Simulation summary

crystal & space group & case & theory & remark & workfunction [eV] & expt. \\
\hline
tantalum(III) nitride & - & (10$\bar{1}$0)-oriented film, with a thickness of about 8 Å & GGA-PBEsol & - & 4.38 & - \\
C54 titanium digermanide(001) slab & - & film thickness 11.0 Å & GGA-PBE & - & 4.10 & - \\
LiCdPtSn(110) slab & F$\bar{4}$3m & film thickness 9.2 Å & WC & - & 4.00 & - \\
bcc Fe & Im-3m & (110) surface, 9.8 Å film & GGA-PBE & - & 4.60 & work function = 5.05 eV (bcc, single crystal, (110) face) \\
SrGaAl & - & (11$\bar{2}$0)-oriented film, with a thickness of about 11 Å & GGA-PBEsol & - & 3.65 & - \\
MnCoB$_{4}$(110) slab & Pmm2 & film thickness 7.1 Å & LDA & doubtful & 5.40 & - \\
Co3B & Pnma & (001) surface, 4.3 Å film & GGA-PBEsol & - & 5.07 & - \\
rock salt nickelous oxide(001) slab & - & film thickness 6.1 Å & GGA-PBE & doubtful & 3.98 & NiO (Fm-3m): work function = 4.87 eV (Richardson constant A = 9.1e-2 A/cm2/K2, thermionic emission) \\
PdAu & - & (11$\bar{2}$0)-oriented film, ≈8-Å-thick layer, film plane {110} in the underlying cubic frame, outermost Pd exchanged for Ni & GGA-PBEsol & - & 4.94 & - \\
MnNiP(010) slab & Pnma & film thickness 3.4 Å & GGA-PBE & - & 4.44 & - \\
tantalum disulphide & - & chlorine atom occupying a sulfur lattice site (ClS) in a sheet, substitution level 1/24 & r²SCAN & - & 5.32 & - \\
tantalum(IV) telluride & P6$_{3}$/mmc & freestanding sheet, 4 layers thick & optB88-vdW & doubtful & 4.50 & - \\
tantalum disilicide(110) slab & I4/mmm & film thickness 9.3 Å & GGA-PBE & - & 4.08 & TaSi2 (P6222): work function = 4.71 eV (298 K) \\
BaNiS$_{2}$(100) slab & P4/nmm & film thickness 4.4 Å & r²SCAN & doubtful & 3.76 & - \\
Mn$_{2}$Au$_{5}$(100) slab & C2/m & film thickness 4.5 Å & LDA & - & 4.92 & - \\
Si5CGe4 & Imm2 & (100) surface, 5.6 Å film & GGA-PBE & - & 4.61 & - \\